First-principles data

## Fe4Ir2AlSi [#115]
r²SCAN results
spontaneous magnetization: 1.24 T
spin polarization at the Fermi level: -28 %